Relaxed structures from a DFT study of interstitial H near the interface of Al2O3 on In0.5Ga0.5As(110)

They can include metastable forms and reference structures, such as a clean host or a free molecule. Learned potentials proposed many of the starting structures, and made any amorphous part.

A periodic cell (Al60As54Ga30H5In24O90, charge +1), relaxed in r2SCAN:
263
Lattice="11.849 0 0 0 12.4576 0 0.4713 -0.3127 30.4117" pbc="T T T"
As 1.707 4.167 0.075
As 1.637 8.28 0.155
As 7.345 8.374 0.155
As 1.653 0.017 0.298
As 7.523 4.538 0.419
Ga 3.116 6.258 0.465
Ga 8.892 6.616 0.637
Ga 9.433 1.206 0.735
H 8.502 3.395 0.682
Ga 8.965 10.074 0.689
As 7.581 12.186 0.654
Ga 2.798 2.131 0.806
Ga 2.762 10.338 0.775
H 8.046 12.078 2.113
In 0.272 4.209 2.268
In 0.283 8.259 2.409
As 10.428 6.237 2.514
In 6.083 8.273 2.462
In 0.272 12.356 2.532
As 10.55 2.061 2.641
As 4.438 2.206 2.612
In 6.023 4.299 2.601
As 4.376 6.288 2.603
As 4.412 10.305 2.592
As 10.462 10.295 2.609
In 5.765 0.024 2.833
As 1.666 4.171 4.546
As 7.678 4.146 4.613
Ga 9.056 6.224 4.624
As 1.707 8.28 4.619
As 7.646 8.27 4.577
Ga 9.022 10.328 4.643
As 1.761 -0.019 4.669
As 7.624 -0.035 4.683
Ga 8.987 2.042 4.651
Ga 3.054 2.12 4.697
Ga 3.086 6.227 4.678
Ga 3.081 10.333 4.695
In 0.117 -0.017 6.718
As 4.443 2.073 6.744
As 10.364 2.053 6.703
In 0.11 4.135 6.668
In 6.07 4.133 6.721
As 4.452 6.192 6.719
As 10.368 6.208 6.712
In 0.104 8.29 6.691
In 6.065 8.258 6.692
As 4.473 10.342 6.718
As 10.362 10.37 6.706
In 6.035 -0.012 6.797
As 1.716 -0.027 8.786
As 7.646 -0.017 8.842
Ga 3.064 2.063 8.824
Ga 9.012 2.054 8.806
As 1.692 4.127 8.765
As 7.65 4.123 8.808
Ga 3.067 6.199 8.773
Ga 9.015 6.2 8.807
As 1.703 8.278 8.761
As 7.655 8.272 8.772
Ga 3.076 10.348 8.766
Ga 9.001 10.36 8.78
As 4.449 6.184 10.809
As 4.474 10.341 10.787
As 10.354 10.352 10.835
In 6.026 -0.013 10.92
In 11.968 -0.03 10.875
As 4.426 2.048 10.898
As 10.362 2.046 10.881
In 6.042 4.11 10.895
In 11.975 4.108 10.886
As 10.377 6.188 10.881
In 6.046 8.252 10.851
In 11.968 8.279 10.864
Ga 8.906 10.367 12.848
As 1.752 -0.073 12.928
As 1.759 4.106 12.945
Ga 3.102 6.188 12.868
As 7.609 8.242 12.947
As 1.752 8.273 12.906
Ga 3.152 10.337 12.858
As 7.583 0.002 13.014
Ga 3.103 2.018 13.014
Ga 8.972 2.046 12.959
As 7.6 4.125 13.006
Ga 8.991 6.185 12.955
In 11.842 -0.105 14.868
In 11.94 8.338 14.945
As 10.256 10.299 14.856
As 4.571 10.4 14.867
As 10.448 2.058 14.954
In 12.036 4.109 15.036
As 4.369 6.173 14.976
As 10.43 6.182 14.988
In 5.995 8.223 15.038
As 4.444 2.003 15.149
In 5.988 4.094 15.118
In 6.227 0.002 15.315
Ga 2.604 6.462 16.69
Ga 3.021 10.325 16.735
As 1.597 -0.088 16.92
Ga 8.918 10.272 16.93
Ga 2.791 2.028 17.013
As 7.908 3.854 16.97
Ga 9.016 6.038 17
As 7.568 8.071 17.16
As 1.381 8.497 17.15
Ga 9.562 1.805 17.269
As 1.493 4.259 17.318
As 7.813 -0.005 17.443
H 3.989 10.457 17.982
H 7.159 3.989 18.28
O 3.579 6.626 18.328
O 10.328 9.968 18.288
O 10.797 2.79 18.437
O 9.972 5.525 18.846
O 3.4 1.429 18.889
O 10.452 0.454 19.06
O 4.977 4.045 19.128
Al 11.329 4.405 19.067
Al 10.982 11.321 19.209
Al 2.102 0.121 19.282
Al 3.784 5.262 19.395
Al 3.857 7.826 19.583
Al 7.036 8.421 19.607
O 5.158 9.005 19.575
Al 9.737 9.076 19.722
O 8.047 9.849 19.681
O 0.793 11.158 19.728
O 8.757 7.635 19.868
Al 11.161 1.794 19.954
Al 4.024 2.659 19.983
O 6.27 11.54 20.064
O 2.775 4.056 20.23
Al 9.001 6.003 20.247
O 1.104 1.342 20.264
Al 4.854 10.594 20.322
O 3.198 11.264 20.258
O 5.938 2.275 20.403
Al 6.242 3.992 20.381
O 0.716 5.686 20.421
O 2.294 8.349 20.36
O 7.348 5.362 20.534
O 4.516 6.473 20.524
Al 1.883 10.093 20.544
Al 6.322 0.652 20.747
O 10.945 3.582 20.724
O 11.271 8.51 20.684
O 10.067 10.715 20.772
Al 8.103 11.173 20.76
Al 0.786 7.374 20.904
O 8.05 0.497 21.114
O 6.693 7.92 21.384
Al 1.658 4.588 21.491
Al 5.938 6.293 21.6
O 10.675 1.176 21.702
O 3.552 2.115 21.671
Al 1.858 1.76 21.789
O 5.443 4.469 21.911
O 9.829 5.907 21.87
Al 11.164 9.925 21.988
O 5.263 0.393 22.08
O 4.981 10.165 22.101
Al 9.014 1.382 22.235
Al 10.221 4.173 22.235
O 1.173 9.947 22.16
O 7.761 10.449 22.393
O 1.141 3.172 22.526
Al 6.451 9.224 22.54
O 8.754 3.117 22.61
O 2.62 5.415 22.717
O 0.566 7.063 22.72
O 1.42 0.474 22.959
Al 4.831 1.956 22.985
Al 10.624 7.131 23.001
Al 11.473 0.398 23.067
O 5.195 6.568 23.171
O 10.414 8.859 23.208
Al 4.772 11.585 23.233
Al 4.32 5.001 23.326
O 11.027 11.222 23.315
O 8.931 0.418 23.724
O 11.135 4.349 23.725
Al 1.955 9.64 23.714
O 2.881 8.158 23.837
O 6.459 1.954 23.892
Al 1.955 6.591 23.912
Al 7.961 11.356 23.932
O 4.277 3.394 24.044
Al 7.615 3.281 24.108
O 3.205 10.871 24.122
O 4.105 0.714 24.158
O 6.128 8.717 24.18
O 6.268 11.668 24.202
Al 0.469 2.963 24.307
O 11.186 1.521 24.393
Al 4.519 7.622 24.4
Al 2.362 0.542 24.474
O 6.937 4.737 24.638
O 10.121 6.67 24.621
Al 10.713 10.029 24.623
O 3.596 6 24.912
O 0.682 9.663 24.92
O 2.064 2.211 24.965
O 8.873 10.27 24.972
Al 9.505 1.258 25.241
Al 6.016 0.669 25.26
Al 11.225 5.296 25.264
O 8.838 2.905 25.363
O 0.903 6.357 25.39
Al 3.694 2.77 25.576
O 12.077 3.802 25.876
Al 6.544 8.481 25.893
O 2.077 -0.22 26.029
O 7.716 0.496 25.984
Al 3.334 10.992 25.953
O 7.513 6.985 26.069
Al 9.263 6.99 26.143
O 4.822 8.131 26.131
O 5.019 1.789 26.34
Al 6.843 5.286 26.267
O 4.93 11.434 26.314
O 10.776 10.328 26.434
Al 3.785 5.582 26.639
O 2.989 3.964 26.74
O 10.181 5.605 26.768
O 2.539 9.664 26.797
Al 0.688 9.901 26.759
Al 8.948 10.071 26.785
O 10.077 1.388 26.912
O 7.122 9.787 26.925
O 5.373 5.377 27.085
Al 1.19 6.78 27.13
Al 8.985 3.029 27.173
Al 1.324 3.645 27.262
O 9.449 8.342 27.253
O 2.903 6.927 27.443
O 7.725 4.281 27.463
Al 3.744 8.532 27.521
O 12.156 8.24 27.56
Al 7.909 0.348 27.741
Al 5.75 10.712 27.698
Al 1.778 0.299 27.79
O 0.943 1.945 27.826
O 0.578 11.4 27.935
O 0.732 5.249 27.953
O 9.044 11.449 27.969
Al 4.959 1.189 28.077
O 6.275 -0.135 28.296
O 3.396 0.536 28.257
Al 11.091 1.832 28.262
O 8.049 1.992 28.342
O 10.394 3.474 28.374
Al 10.85 5.182 28.356
O 4.733 9.557 28.495
Al 10.667 8.225 28.582
Al 10.756 11.376 28.605
Al 6.905 3.326 28.812
O 5.405 2.552 29.031
O 10.503 6.596 29.34
O 10.593 9.783 29.438
O 10.784 0.565 29.455
H 4.701 5.954 29.77

A periodic cell (Al60As54Ga30H5In24O90, net moment 1 μB), relaxed in r2SCAN:
263
Lattice="11.849 0 0 0 12.4576 0 0.4713 -0.3127 30.4117" pbc="T T T"
As 7.335 8.478 0.136
As 1.606 4.258 0.17
As 1.568 8.373 0.165
As 1.577 0.161 0.391
As 7.589 4.437 0.458
Ga 3.043 6.341 0.494
Ga 8.808 6.625 0.637
Ga 8.924 10.255 0.615
As 7.87 0.135 0.731
Ga 9.083 2.464 0.701
Ga 2.648 10.432 0.84
Ga 2.742 2.267 0.912
H 8.727 0.172 1.973
In 0.203 4.301 2.407
In 0.209 8.376 2.425
In 6.017 8.387 2.421
As 10.373 6.353 2.53
In 0.084 0.103 2.57
In 5.942 0.08 2.553
As 4.449 2.216 2.638
In 5.99 4.343 2.563
As 4.36 6.363 2.599
As 10.404 10.413 2.586
As 4.38 10.453 2.572
As 10.432 2.258 2.739
As 1.695 0.093 4.65
As 7.583 0.084 4.636
As 1.696 4.274 4.598
As 7.615 4.256 4.629
Ga 8.993 6.332 4.621
As 1.692 8.387 4.606
As 7.595 8.389 4.553
Ga 8.967 10.458 4.62
Ga 3.048 2.189 4.703
Ga 8.96 2.171 4.718
Ga 3.081 6.335 4.682
Ga 3.046 10.465 4.671
In 6.026 0.071 6.745
In 11.937 0.071 6.718
In 6.031 4.231 6.727
In 11.94 4.221 6.675
As 4.432 6.301 6.739
As 10.341 6.296 6.703
In 6.039 8.367 6.674
In 11.929 8.379 6.671
As 4.436 10.444 6.708
As 10.332 10.456 6.69
As 10.34 2.144 6.767
As 4.427 2.152 6.761
As 1.693 0.047 8.792
As 7.621 0.055 8.826
Ga 3.046 2.135 8.825
Ga 8.991 2.126 8.835
As 1.676 4.204 8.779
As 7.627 4.198 8.814
Ga 3.041 6.282 8.777
Ga 8.995 6.274 8.795
As 1.674 8.357 8.758
As 7.637 8.35 8.763
Ga 3.055 10.424 8.758
Ga 8.985 10.439 8.768
As 4.432 6.248 10.815
In 6.037 8.312 10.84
As 4.458 10.398 10.786
As 10.335 10.413 10.838
In 6.017 0.041 10.906
In 11.952 0.027 10.876
As 4.416 2.103 10.905
As 10.347 2.105 10.905
In 6.026 4.173 10.893
In 11.96 4.168 10.889
As 10.36 6.248 10.882
In 11.95 8.341 10.861
As 1.741 -0.033 12.933
As 1.753 4.147 12.949
Ga 3.09 6.234 12.87
As 1.738 8.319 12.91
As 7.598 8.283 12.948
Ga 3.145 10.379 12.856
Ga 8.897 10.409 12.853
As 7.568 0.042 13.016
Ga 3.097 2.056 13.015
Ga 8.958 2.087 12.961
As 7.588 4.168 13.01
Ga 8.984 6.229 12.953
In 11.834 -0.085 14.87
As 10.443 2.085 14.946
As 10.248 10.32 14.869
As 4.569 10.427 14.869
In 12.035 4.133 15.034
As 4.355 6.199 14.982
As 10.434 6.211 14.989
In 5.989 8.246 15.037
In 11.948 8.369 14.961
In 5.967 4.117 15.106
As 4.436 2.017 15.159
In 6.234 0.022 15.324
Ga 2.598 6.456 16.703
Ga 3.035 10.336 16.744
As 1.583 -0.097 16.931
Ga 2.786 2.012 17.022
As 7.892 3.879 16.959
Ga 9.021 6.05 16.991
Ga 8.924 10.278 16.951
Ga 9.527 1.847 17.23
As 7.567 8.078 17.162
As 1.398 8.505 17.171
As 1.485 4.245 17.325
As 7.82 0.012 17.463
H 4.014 10.49 17.985
H 7.164 4 18.28
O 3.578 6.589 18.34
O 10.33 9.936 18.31
O 10.785 2.742 18.438
O 9.975 5.489 18.845
O 3.403 1.393 18.897
O 10.442 0.401 19.12
O 4.982 4.005 19.133
Al 11.322 4.359 19.058
Al 10.991 11.28 19.238
Al 2.105 0.086 19.289
Al 3.786 5.22 19.401
Al 3.862 7.785 19.597
Al 7.042 8.385 19.613
O 5.161 8.966 19.574
Al 9.744 9.034 19.741
O 8.059 9.809 19.708
O 0.805 11.115 19.743
O 8.76 7.592 19.867
Al 11.156 1.752 19.965
Al 4.033 2.616 19.992
O 6.288 11.497 20.066
O 2.78 4.01 20.233
Al 9.007 5.96 20.247
O 1.106 1.305 20.27
Al 4.866 10.558 20.317
O 3.208 11.227 20.271
O 5.953 2.231 20.395
Al 6.249 3.948 20.384
O 0.726 5.646 20.426
O 2.302 8.31 20.376
O 7.353 5.319 20.54
O 4.524 6.43 20.531
Al 1.896 10.055 20.564
Al 6.341 0.61 20.746
O 10.942 3.541 20.721
O 11.271 8.458 20.709
O 10.079 10.665 20.803
Al 8.124 11.129 20.791
Al 0.796 7.33 20.914
O 8.061 0.45 21.142
O 6.697 7.877 21.389
Al 1.661 4.541 21.49
Al 5.946 6.245 21.606
O 10.688 1.148 21.735
O 3.562 2.072 21.681
Al 1.866 1.718 21.794
O 5.446 4.418 21.91
O 9.837 5.862 21.866
Al 11.175 9.878 22.017
O 5.274 0.351 22.073
O 4.997 10.121 22.092
Al 10.22 4.127 22.237
O 1.183 9.899 22.178
Al 9.025 1.336 22.263
O 7.785 10.397 22.419
O 1.146 3.128 22.527
Al 6.461 9.183 22.547
O 8.756 3.07 22.623
O 2.629 5.363 22.713
O 0.575 7.016 22.725
O 1.427 0.431 22.962
Al 4.848 1.903 22.999
Al 10.632 7.091 22.996
Al 11.481 0.358 23.093
O 5.207 6.506 23.181
O 10.429 8.818 23.24
Al 4.783 11.539 23.223
Al 4.324 4.943 23.33
O 11.051 11.178 23.346
O 8.956 0.368 23.749
O 11.137 4.291 23.722
Al 1.967 9.584 23.732
O 2.887 8.098 23.838
O 6.469 1.89 23.907
Al 1.963 6.532 23.914
Al 7.977 11.316 23.959
Al 7.625 3.213 24.13
O 4.292 3.34 24.056
O 3.227 10.809 24.113
O 4.117 0.654 24.152
O 6.127 8.666 24.181
O 6.279 11.612 24.19
Al 0.476 2.914 24.313
O 11.204 1.463 24.434
Al 4.522 7.556 24.403
Al 2.376 0.507 24.471
O 6.961 4.678 24.647
O 10.117 6.605 24.598
Al 10.734 9.998 24.661
O 3.592 5.935 24.911
O 0.676 9.599 24.936
O 2.079 2.172 24.959
O 8.917 10.238 24.999
Al 6.003 0.582 25.295
Al 9.515 1.189 25.291
Al 11.231 5.244 25.259
O 8.853 2.838 25.382
O 0.907 6.304 25.382
Al 3.703 2.727 25.594
O 12.09 3.758 25.867
Al 6.543 8.408 25.89
Al 3.374 10.954 25.941
O 2.116 -0.261 26.016
O 7.717 0.417 25.992
O 7.521 6.928 26.062
Al 9.27 6.936 26.119
O 4.841 8.024 26.131
Al 6.852 5.231 26.274
O 4.969 11.419 26.296
O 5.017 1.737 26.352
O 10.818 10.347 26.524
Al 3.783 5.519 26.645
O 2.61 9.564 26.708
O 2.978 3.908 26.756
O 10.207 5.584 26.757
Al 0.784 9.793 26.762
Al 8.901 10.008 26.797
O 7.103 9.725 26.907
O 10.063 1.292 26.978
O 5.373 5.303 27.072
Al 1.196 6.705 27.126
Al 8.975 2.993 27.184
O 9.473 8.305 27.2
Al 1.306 3.58 27.273
O 2.906 6.864 27.446
O 7.745 4.268 27.481
O 12.168 8.168 27.539
Al 3.773 8.455 27.513
Al 5.758 10.682 27.701
Al 1.808 0.235 27.791
Al 7.925 0.303 27.766
O 0.933 1.885 27.841
O 0.764 11.215 27.922
O 9.023 11.378 27.948
O 0.731 5.192 27.955
Al 4.971 1.162 28.109
O 6.283 -0.178 28.317
O 3.424 0.458 28.263
Al 11.071 1.783 28.348
O 8.01 1.968 28.312
O 10.403 3.448 28.286
Al 10.823 11.176 28.312
Al 10.844 5.147 28.356
O 4.738 9.517 28.458
Al 10.668 8.164 28.572
Al 6.913 3.323 28.858
O 5.405 2.542 29.038
O 11.043 0.254 29.282
O 10.476 6.554 29.33
O 10.593 9.73 29.37
H 4.594 6.031 29.763
H 11.83 0.154 29.894

A periodic cell (Al60As54Ga30H5In24O90, charge -1), relaxed in r2SCAN:
263
Lattice="11.849 0 0 0 12.4576 0 0.4713 -0.3127 30.4117" pbc="T T T"
As 1.673 8.405 0.205
As 7.35 8.444 0.203
As 1.674 0.105 0.308
As 7.716 -0.003 0.416
Ga 9.849 2.894 0.542
As 7.69 4.332 0.469
Ga 3.258 6.54 0.578
Ga 8.772 6.558 0.618
As 1.994 4.276 0.677
Ga 8.861 10.287 0.678
Ga 2.788 10.448 0.896
Ga 2.972 2.042 0.99
H 8.757 0.752 1.23
In 0.238 8.368 2.428
In 6.159 -0.006 2.503
In 0.167 0.074 2.49
In 6.108 4.293 2.538
As 10.406 6.332 2.52
In 6.108 8.369 2.497
In 0.191 4.249 2.648
As 4.489 10.44 2.648
As 10.444 10.413 2.583
As 4.62 2.125 2.74
As 4.482 6.328 2.695
As 10.469 2.161 2.815
As 1.746 0.054 4.632
Ga 9.066 6.3 4.633
As 1.74 8.366 4.613
As 7.697 8.374 4.607
Ga 9.082 10.439 4.65
As 7.692 0.043 4.655
Ga 3.131 2.119 4.741
As 1.8 4.234 4.713
As 7.69 4.225 4.651
Ga 3.135 6.327 4.73
Ga 3.109 10.441 4.696
Ga 9.034 2.136 4.782
In 0.158 0.047 6.71
In 6.096 0.035 6.729
In 0.151 4.185 6.748
In 6.097 4.205 6.731
As 10.407 6.263 6.728
In 0.147 8.344 6.687
In 6.111 8.346 6.696
As 4.496 10.414 6.733
As 10.414 10.426 6.73
As 4.501 2.119 6.799
As 10.403 2.112 6.83
As 4.502 6.28 6.774
As 1.75 0.024 8.797
As 7.672 0.027 8.832
As 1.744 4.178 8.832
As 7.679 4.171 8.834
Ga 9.05 6.246 8.809
Ga 3.104 6.258 8.802
As 1.735 8.33 8.777
As 7.698 8.327 8.788
Ga 3.111 10.4 8.771
Ga 9.045 10.416 8.783
Ga 3.109 2.105 8.851
Ga 9.043 2.098 8.875
As 4.484 6.224 10.841
In 6.084 8.29 10.849
As 4.504 10.375 10.799
In 6.064 0.017 10.903
In 11.999 0.009 10.872
As 4.467 2.081 10.932
As 10.39 2.082 10.946
In 12.002 4.144 10.916
In 6.077 4.15 10.909
As 10.405 6.225 10.9
In 11.994 8.317 10.864
As 10.386 10.393 10.851
As 1.779 -0.051 12.933
Ga 3.125 6.21 12.881
As 1.774 8.296 12.916
Ga 3.176 10.358 12.855
Ga 8.935 10.392 12.851
As 7.606 0.024 13.018
Ga 3.135 2.039 13.03
Ga 8.996 2.067 12.995
As 1.786 4.125 12.973
As 7.628 4.15 13.031
Ga 9.023 6.211 12.965
As 7.639 8.266 12.954
In 11.861 -0.099 14.859
As 10.271 10.308 14.866
As 4.595 10.413 14.859
As 10.464 2.06 14.991
In 12.051 4.112 15.046
As 4.388 6.184 14.986
As 10.458 6.196 15.004
In 6.012 8.233 15.026
In 11.969 8.357 14.956
In 6.008 4.106 15.13
As 4.462 2.015 15.17
In 6.245 0.013 15.305
Ga 2.617 6.456 16.686
Ga 3.066 10.345 16.735
As 1.611 -0.092 16.913
Ga 8.907 10.263 16.92
Ga 2.799 2.025 17.023
As 7.921 3.837 16.98
Ga 9.023 6.024 16.993
As 7.566 8.058 17.153
As 1.427 8.515 17.156
Ga 9.59 1.765 17.299
As 1.502 4.257 17.324
As 7.807 -0.017 17.444
H 4.05 10.512 17.965
H 7.166 4.004 18.284
O 3.586 6.596 18.323
O 10.31 9.954 18.277
O 10.822 2.782 18.442
O 9.967 5.512 18.838
O 3.385 1.407 18.896
O 10.445 0.447 19.035
O 4.965 4.01 19.128
Al 11.332 4.404 19.09
Al 10.955 11.305 19.205
Al 2.082 0.098 19.279
Al 3.773 5.228 19.389
Al 3.841 7.793 19.584
Al 7.012 8.398 19.601
O 5.134 8.978 19.562
Al 9.716 9.055 19.707
O 8.026 9.826 19.672
O 0.767 11.136 19.715
O 8.733 7.614 19.854
Al 11.142 1.781 19.964
Al 4.008 2.63 19.995
O 6.246 11.513 20.054
O 2.756 4.029 20.223
Al 8.971 5.979 20.224
O 3.169 11.227 20.235
O 1.082 1.315 20.261
O 2.271 8.307 20.345
Al 4.829 10.568 20.314
O 5.918 2.236 20.398
Al 6.227 3.952 20.385
O 0.679 5.639 20.388
O 7.323 5.332 20.517
O 4.492 6.441 20.524
Al 1.854 10.054 20.521
O 11.258 8.484 20.643
O 10.899 3.555 20.725
Al 6.291 0.616 20.762
O 10.047 10.694 20.756
Al 8.072 11.142 20.762
Al 0.758 7.335 20.881
O 8.02 0.463 21.12
O 6.665 7.888 21.372
Al 1.631 4.553 21.48
Al 5.913 6.257 21.598
O 10.637 1.139 21.691
O 3.524 2.088 21.672
Al 1.833 1.724 21.791
O 9.787 5.88 21.839
O 5.422 4.434 21.902
Al 11.152 9.897 21.967
O 5.209 0.345 22.069
O 1.157 9.905 22.136
O 4.948 10.13 22.084
Al 10.149 4.144 22.22
Al 8.98 1.344 22.253
O 7.732 10.413 22.382
O 1.105 3.141 22.503
Al 6.418 9.195 22.532
O 8.692 3.082 22.588
O 2.597 5.377 22.695
O 0.534 7.011 22.685
O 1.375 0.442 22.946
Al 4.792 1.896 23.008
Al 10.589 7.096 22.967
Al 11.427 0.363 23.067
O 5.174 6.519 23.167
O 10.386 8.821 23.154
Al 4.724 11.543 23.24
Al 4.296 4.955 23.33
O 11.012 11.177 23.296
O 8.912 0.366 23.73
O 11.084 4.334 23.68
Al 1.939 9.589 23.698
O 2.861 8.103 23.79
O 6.418 1.884 23.891
Al 1.929 6.547 23.899
Al 7.932 11.313 23.938
O 4.239 3.346 24.041
O 4.033 0.667 24.141
Al 7.555 3.222 24.11
O 3.181 10.812 24.108
O 6.087 8.677 24.16
O 6.238 11.629 24.178
Al 0.411 2.934 24.27
O 11.143 1.492 24.378
Al 4.488 7.575 24.384
Al 2.296 0.522 24.475
O 6.874 4.68 24.633
O 10.064 6.648 24.573
Al 10.693 9.97 24.597
O 3.552 5.949 24.891
O 0.652 9.569 24.877
O 8.849 10.194 24.93
O 2.014 2.193 24.95
Al 11.183 5.29 25.223
Al 5.998 0.576 25.32
Al 9.453 1.186 25.293
O 8.784 2.842 25.331
O 0.87 6.33 25.367
Al 3.658 2.721 25.581
O 12.034 3.8 25.799
Al 6.509 8.426 25.875
Al 3.287 10.976 25.948
O 2.013 -0.257 26.006
O 7.7 0.406 26.014
O 7.48 6.935 26.037
Al 9.23 6.977 26.116
O 4.794 8.052 26.107
O 4.992 1.754 26.331
Al 6.805 5.235 26.27
O 4.901 11.418 26.257
O 10.765 10.256 26.385
Al 3.733 5.53 26.625
O 2.93 3.915 26.733
O 10.214 5.661 26.733
O 2.527 9.584 26.712
Al 0.671 9.81 26.733
Al 8.92 10.022 26.749
O 10.041 1.363 26.934
O 7.08 9.747 26.872
Al 8.938 2.973 27.14
O 5.322 5.34 27.061
Al 1.141 6.706 27.13
Al 1.234 3.567 27.175
O 9.403 8.31 27.239
O 2.858 6.874 27.432
O 7.697 4.263 27.462
Al 3.712 8.479 27.484
O 12.117 8.166 27.561
Al 5.721 10.685 27.649
Al 1.691 0.256 27.816
Al 7.919 0.279 27.842
O 0.886 1.939 27.846
O 0.64 11.227 27.91
O 9.036 11.354 27.903
O 0.716 5.159 27.962
Al 4.923 1.175 28.085
O 3.346 0.516 28.182
O 10.343 3.493 28.165
O 6.212 -0.17 28.257
O 7.981 1.971 28.29
Al 10.803 5.157 28.326
Al 11.007 1.795 28.423
O 4.7 9.527 28.424
Al 10.61 8.183 28.59
Al 10.774 11.29 28.563
Al 6.918 3.3 28.875
O 5.384 2.535 29.047
O 10.9 0.354 29.34
O 10.457 6.552 29.332
O 10.565 9.723 29.436
H 4.729 6.062 29.8
H 1.573 3.736 29.894
